Simulation summary

According to rev-vdW-DF2, the reaction Rh(acac)* + O* → Rh* + CH3C(O)2CHC(CH3)O* on Rh(111) (acac: acetylacetonate) (remark: the saddle is only one stage's, and another may be higher; DFT didn't follow the whole path) has a breaking Rh-O bond distance at the TS of 2.05 angstrom, a dTS(C-O), forming bond of 1.89 angstrom, a ν‡ (magnitude of the imaginary frequency, fixed slab) of 316 cm-1, a net QTAIM charge on the adsorbate in the transition state of -0.84 e and a ΔZPE‡ (forward) of -0.02 eV.